Computed values

## (110) Si2C surface in I41/amd, no. 141, 4.6 Å film
DFT-r2SCAN results
remark: doubtful: the reference from which the result counts may be unsound
specific surface energy: 2.29 J m⁻²

## In2SbSe in P4/mmm, (110) surface, 8.9 Å film
DFT-r2SCAN results
specific surface energy: 0.31 J m⁻²

## scheelite-type ScVO4 in I41/a, (101) surface, 8.8 Å film
DFT-PBEsol results
specific surface energy: 0.83 J m⁻²

## Ca2MgPt2 in Immm, (100) surface, 8.6 Å film
r2SCAN+rVV10+SOC results
remark: doubtful: it includes the strain energy of another functional's geometry
specific surface energy: 1.21 J m⁻²